Relaxed structures from a DFT study of SiH adsorbed on Si-terminated Mo3Si(110) precovered with 8.9 C per nm²

They can include metastable forms and reference structures, such as a clean host or a free molecule. Learned potentials proposed many of the starting structures, and made any amorphous part.

A slab (C12HMo48Si25), relaxed in rev-vdW-DF2 with the first 32 atoms held:
86
Lattice="11.9807 0 0 -3.9936 11.2955 0 0 0 22.5" pbc="T T F"
Si 5.99 0 6
Si 9.984 1.412 6
Si 1.997 2.824 6
Si 5.99 4.236 6
Si -1.997 5.648 6
Si 1.997 7.06 6
Si 5.99 8.472 6
Si -1.997 9.884 6
Mo 0.499 0.706 6.865
Mo 3.494 0.706 6.865
Mo -0.499 3.53 6.865
Mo 8.486 3.53 6.865
Mo 4.493 6.354 6.865
Mo 7.488 6.354 6.865
Mo 0.499 9.178 6.865
Mo 3.494 9.178 6.865
Mo 7.987 0.706 7.729
Mo 5.99 2.118 7.729
Mo 3.994 3.53 7.729
Mo 1.997 4.942 7.729
Mo 0 6.354 7.729
Mo -1.997 7.766 7.729
Mo 7.987 9.178 7.729
Mo 5.99 10.589 7.729
Mo 1.498 2.118 8.594
Mo 10.483 2.118 8.594
Mo 6.489 4.942 8.594
Mo 9.485 4.942 8.594
Mo 2.496 7.766 8.594
Mo 5.491 7.766 8.594
Mo -1.498 10.589 8.594
Mo 1.498 10.589 8.594
Si 3.992 1.418 9.441
Si 7.988 2.802 9.448
Si 0.013 4.279 9.426
Si 3.984 5.652 9.352
Si 7.997 7.109 9.437
Si -0.052 8.455 9.418
Si 4.023 9.919 9.425
Si -3.972 11.275 9.44
Mo 2.564 3.576 10.327
Mo 6.54 0.748 10.386
Mo 9.442 0.702 10.376
Mo 5.47 3.433 10.404
Mo 1.492 6.28 10.387
Mo -1.472 6.438 10.372
Mo 6.484 9.273 10.421
Mo -2.516 9.154 10.677
Mo 5.875 6.37 11.034
Mo 2.008 9.093 10.98
Mo 0.056 10.575 11.011
Mo 0.034 2.178 11.069
Mo 7.874 4.881 11.101
Mo 4.003 7.775 11.111
Mo 2.004 0.712 11.203
Mo 10.02 3.67 11.204
Mo 3.539 5.063 12.042
Mo 4.591 1.78 12.091
Mo 0.454 4.809 12.133
Mo 8.01 7.4 12.113
C -1.976 7.633 12.14
Mo 4.142 10.526 12.121
C 10.216 1.625 12.171
C 5.692 4.518 12.184
Mo 0.013 7.854 12.216
Mo 7.274 10.923 12.198
Mo 8.029 2.159 12.258
C 2.268 7.174 12.296
C -2.787 10.373 12.426
C 6.468 0.934 12.658
Si 2.044 2.88 12.859
Si -1.827 5.842 12.946
Si 5.769 8.709 12.909
Si 1.733 10.571 13.024
C 0.104 9.76 13.191
C 2.88 1.327 13.257
C 6.424 7.118 13.4
Si -1.364 10.828 13.479
C 2.215 4.57 13.559
Si 6.615 5.311 13.578
C -0.166 6.224 13.64
C 5.77 10.414 13.603
Si 8.667 4.113 13.776
Si 9.48 0.899 13.87
Si 1.639 6.273 13.937
H 9.292 3.998 15.145

A slab (C12HMo48Si25), relaxed in rev-vdW-DF2 with the first 32 atoms held:
86
Lattice="11.9807 0 0 -3.9936 11.2955 0 0 0 22.5" pbc="T T F"
Si 5.99 0 6
Si 9.984 1.412 6
Si 1.997 2.824 6
Si 5.99 4.236 6
Si -1.997 5.648 6
Si 1.997 7.06 6
Si 5.99 8.472 6
Si -1.997 9.884 6
Mo 0.499 0.706 6.865
Mo 3.494 0.706 6.865
Mo -0.499 3.53 6.865
Mo 8.486 3.53 6.865
Mo 4.493 6.354 6.865
Mo 7.488 6.354 6.865
Mo 0.499 9.178 6.865
Mo 3.494 9.178 6.865
Mo 7.987 0.706 7.729
Mo 5.99 2.118 7.729
Mo 3.994 3.53 7.729
Mo 1.997 4.942 7.729
Mo 0 6.354 7.729
Mo -1.997 7.766 7.729
Mo 7.987 9.178 7.729
Mo 5.99 10.589 7.729
Mo 1.498 2.118 8.594
Mo 10.483 2.118 8.594
Mo 6.489 4.942 8.594
Mo 9.485 4.942 8.594
Mo 2.496 7.766 8.594
Mo 5.491 7.766 8.594
Mo -1.498 10.589 8.594
Mo 1.498 10.589 8.594
Si 0.013 8.436 9.32
Si 11.96 0.02 9.421
Si -0.026 4.249 9.431
Si 3.961 5.641 9.39
Si 7.98 7.076 9.415
Si 3.99 9.907 9.403
Si 4.031 1.399 9.53
Si 7.95 2.759 9.489
Mo 2.508 3.59 10.347
Mo 5.444 3.571 10.347
Mo -2.643 9.216 10.316
Mo 9.409 0.644 10.396
Mo 1.388 6.285 10.364
Mo 6.481 9.205 10.366
Mo 6.498 0.75 10.525
Mo -1.468 6.511 10.527
Mo 8.057 4.946 10.951
Mo 2.016 9.039 11.001
Mo 0.046 2.063 11.118
Mo 10.047 3.522 11.128
Mo 4.009 7.642 11.094
Mo -0.135 10.261 11.144
Mo 2.061 0.692 11.186
Mo 5.978 6.269 11.184
C -1.378 8.303 11.652
Mo 4.335 10.309 12.025
Mo 0.306 4.791 12.102
Mo 3.404 5.098 12.143
Mo 8.428 7.662 12.1
Mo 7.343 10.769 12.122
C 10.233 1.508 12.206
Mo 4.537 2.122 12.179
C 2.178 7.11 12.191
Mo 8.115 2.136 12.414
C 5.259 4.285 12.55
C 6.291 1.268 12.707
Mo 0.31 7.857 12.762
Si 1.904 2.864 12.878
Si 5.939 8.457 12.895
C 8.475 4.174 12.98
Si 9.701 5.646 13.003
Si 1.992 10.75 12.97
C 2.873 1.353 13.212
C 6.763 6.862 13.229
C 0.376 9.918 13.293
Si 6.782 5.017 13.353
C 1.996 4.543 13.617
C -0.573 5.948 13.607
C 5.844 10.181 13.578
Si -1.238 10.844 13.55
Si 9.451 0.643 13.874
Si -3.101 9.424 13.863
Si 1.125 5.985 14.341
H 8.355 9.454 15.277

A slab (C12HMo48Si25), relaxed in rev-vdW-DF2 with the first 32 atoms held:
86
Lattice="11.9807 0 0 -3.9936 11.2955 0 0 0 22.5" pbc="T T F"
Si 5.99 0 6
Si 9.984 1.412 6
Si 1.997 2.824 6
Si 5.99 4.236 6
Si -1.997 5.648 6
Si 1.997 7.06 6
Si 5.99 8.472 6
Si -1.997 9.884 6
Mo 0.499 0.706 6.865
Mo 3.494 0.706 6.865
Mo -0.499 3.53 6.865
Mo 8.486 3.53 6.865
Mo 4.493 6.354 6.865
Mo 7.488 6.354 6.865
Mo 0.499 9.178 6.865
Mo 3.494 9.178 6.865
Mo 7.987 0.706 7.729
Mo 5.99 2.118 7.729
Mo 3.994 3.53 7.729
Mo 1.997 4.942 7.729
Mo 0 6.354 7.729
Mo -1.997 7.766 7.729
Mo 7.987 9.178 7.729
Mo 5.99 10.589 7.729
Mo 1.498 2.118 8.594
Mo 10.483 2.118 8.594
Mo 6.489 4.942 8.594
Mo 9.485 4.942 8.594
Mo 2.496 7.766 8.594
Mo 5.491 7.766 8.594
Mo -1.498 10.589 8.594
Mo 1.498 10.589 8.594
Si 0.013 4.268 9.416
Si 3.969 5.657 9.388
Si 7.988 7.144 9.416
Si -0.032 8.46 9.416
Si 4.002 9.912 9.436
Si 7.992 11.269 9.435
Si 4.004 1.433 9.464
Si 7.968 2.791 9.457
Mo 2.539 3.589 10.344
Mo 9.428 0.696 10.38
Mo 6.54 0.762 10.425
Mo 5.476 3.476 10.402
Mo 1.437 6.296 10.372
Mo -1.485 6.448 10.358
Mo 6.452 9.259 10.439
Mo -2.532 9.174 10.611
Mo 7.994 4.952 10.978
Mo 2.034 9.048 11.005
Mo 0.065 10.562 11.008
Mo 0.034 2.141 11.063
Mo 10.048 3.621 11.143
Mo 5.954 6.299 11.059
Mo 2.017 0.698 11.211
Mo 4.047 7.716 11.165
Mo 4.607 1.856 12.092
Mo 0.369 4.797 12.111
Mo 3.494 5.085 12.107
C -1.944 7.667 12.091
Mo 4.166 10.512 12.141
C 10.21 1.599 12.188
Mo 8.079 7.496 12.187
Mo 7.26 10.9 12.199
Mo 8.097 2.2 12.324
C 2.202 7.088 12.298
Mo -0.014 7.856 12.303
C 5.455 4.456 12.394
C -2.796 10.371 12.438
C 6.524 0.963 12.651
Si 1.994 2.863 12.867
C 8.593 4.188 12.963
Si 9.878 5.684 12.958
Si 5.766 8.589 13.033
Si 1.744 10.61 12.978
C 2.888 1.331 13.245
C 0.125 9.776 13.201
Si 6.92 5.047 13.37
Si -1.361 10.831 13.483
C 2.092 4.545 13.575
C -0.385 6.111 13.591
C 5.748 10.386 13.573
Si 9.511 0.877 13.926
Si 1.445 6.205 13.984
Si 6.942 7.134 14.423
H 7.458 7.363 15.812

A slab (C12HMo48Si25), relaxed in rev-vdW-DF2 with the first 32 atoms held:
86
Lattice="11.9807 0 0 -3.9936 11.2955 0 0 0 22.5" pbc="T T F"
Si 5.99 0 6
Si 9.984 1.412 6
Si 1.997 2.824 6
Si 5.99 4.236 6
Si -1.997 5.648 6
Si 1.997 7.06 6
Si 5.99 8.472 6
Si -1.997 9.884 6
Mo 0.499 0.706 6.865
Mo 3.494 0.706 6.865
Mo -0.499 3.53 6.865
Mo 8.486 3.53 6.865
Mo 4.493 6.354 6.865
Mo 7.488 6.354 6.865
Mo 0.499 9.178 6.865
Mo 3.494 9.178 6.865
Mo 7.987 0.706 7.729
Mo 5.99 2.118 7.729
Mo 3.994 3.53 7.729
Mo 1.997 4.942 7.729
Mo 0 6.354 7.729
Mo -1.997 7.766 7.729
Mo 7.987 9.178 7.729
Mo 5.99 10.589 7.729
Mo 1.498 2.118 8.594
Mo 10.483 2.118 8.594
Mo 6.489 4.942 8.594
Mo 9.485 4.942 8.594
Mo 2.496 7.766 8.594
Mo 5.491 7.766 8.594
Mo -1.498 10.589 8.594
Mo 1.498 10.589 8.594
Si 7.898 2.764 9.448
Si 0.023 4.263 9.421
Si 3.969 5.652 9.401
Si 3.98 9.887 9.425
Si 4.003 1.436 9.506
Si 7.981 7.009 9.481
Si -0.028 8.445 9.45
Si -3.953 11.287 9.485
Mo 9.452 0.648 10.288
Mo 5.413 3.587 10.34
Mo 1.425 6.35 10.314
Mo 2.431 3.612 10.377
Mo -1.467 6.401 10.389
Mo -2.518 9.098 10.38
Mo 6.581 9.174 10.365
Mo 6.533 0.754 10.542
Mo 10.002 3.496 10.862
Mo -0.045 10.528 11.018
Mo 8.006 4.785 11.129
Mo 4.02 7.72 11.082
Mo 2.009 9.155 11.11
Mo -0.007 2.077 11.23
Mo 5.968 6.261 11.215
Mo 2.001 0.696 11.351
Mo 4.494 2.18 12.144
Mo 0.229 4.907 12.127
Mo 3.302 5.165 12.146
Mo 4.48 10.294 12.077
C 2.163 7.161 12.171
Mo 8.607 7.413 12.234
Mo 7.317 10.684 12.212
C 9.824 0.903 12.309
Mo -0.015 7.785 12.356
Mo 8.084 2.034 12.486
C 5.167 4.388 12.473
C -1.506 6.261 12.585
C 6.182 1.314 12.717
C -0.977 3.332 12.698
Si 1.973 2.934 12.931
Si 5.988 8.387 12.929
Si -2.51 9.631 12.946
C 0.682 9.821 12.949
Si 2.302 10.796 13.095
Si 9.775 4.612 13.203
C 6.799 6.809 13.245
C 2.934 1.404 13.287
C 8.064 3.994 13.284
Si 6.571 5.019 13.507
C 1.84 4.651 13.583
Si -0.75 10.9 13.608
C 5.953 10.001 13.74
Si 1.541 6.454 13.937
H 9.024 8.073 13.857
Si 9.344 0.398 14.151

A slab (C12Mo48Si24), relaxed in rev-vdW-DF2 with the first 32 atoms held:
84
Lattice="11.9807 0 0 -3.9936 11.2955 0 0 0 22.5" pbc="T T F"
Si 5.99 0 6
Si 9.984 1.412 6
Si 1.997 2.824 6
Si 5.99 4.236 6
Si -1.997 5.648 6
Si 1.997 7.06 6
Si 5.99 8.472 6
Si -1.997 9.884 6
Mo 0.499 0.706 6.865
Mo 3.494 0.706 6.865
Mo -0.499 3.53 6.865
Mo 8.486 3.53 6.865
Mo 4.493 6.354 6.865
Mo 7.488 6.354 6.865
Mo 0.499 9.178 6.865
Mo 3.494 9.178 6.865
Mo 7.987 0.706 7.729
Mo 5.99 2.118 7.729
Mo 3.994 3.53 7.729
Mo 1.997 4.942 7.729
Mo 0 6.354 7.729
Mo -1.997 7.766 7.729
Mo 7.987 9.178 7.729
Mo 5.99 10.589 7.729
Mo 1.498 2.118 8.594
Mo 10.483 2.118 8.594
Mo 6.489 4.942 8.594
Mo 9.485 4.942 8.594
Mo 2.496 7.766 8.594
Mo 5.491 7.766 8.594
Mo -1.498 10.589 8.594
Mo 1.498 10.589 8.594
Si 0.009 8.44 9.319
Si 11.952 0.028 9.417
Si -0.012 4.255 9.423
Si 3.981 5.651 9.395
Si 7.973 7.084 9.431
Si 3.985 9.905 9.445
Si 4.034 1.394 9.511
Si 7.964 2.759 9.475
Mo 2.541 3.595 10.335
Mo -2.673 9.219 10.317
Mo 9.429 0.65 10.429
Mo 5.468 3.532 10.365
Mo 1.397 6.285 10.368
Mo 6.456 9.249 10.392
Mo 6.518 0.728 10.467
Mo -1.456 6.507 10.498
Mo 8.041 4.937 10.943
Mo 2.033 0.726 11.127
Mo 0.045 2.097 11.103
Mo 10.05 3.553 11.126
Mo 4.017 7.672 11.11
Mo 1.977 9.004 11.052
Mo -0.159 10.298 11.142
Mo 5.98 6.295 11.193
C -1.462 8.322 11.675
Mo 4.618 1.958 12.129
Mo 0.344 4.774 12.112
Mo 3.468 5.076 12.12
Mo 8.436 7.566 12.062
Mo 4.179 10.414 12.142
C 10.231 1.549 12.214
Mo 7.323 10.808 12.15
C 2.186 7.044 12.284
Mo 8.113 2.151 12.39
C 5.343 4.309 12.512
C 6.494 0.955 12.666
Mo 0.19 7.926 12.733
Si 1.977 2.862 12.841
Si 6 8.535 12.87
C 8.509 4.181 12.972
Si 9.813 5.605 12.954
Si 1.636 10.631 12.963
C 2.896 1.326 13.15
C 6.795 6.907 13.223
Si 6.834 5.053 13.358
C -0.023 9.926 13.376
C -0.436 6.054 13.521
Si -1.669 10.876 13.507
C 2.094 4.502 13.616
C 5.8 10.257 13.559
Si 9.544 0.747 13.928
Si 1.467 6.134 14.053
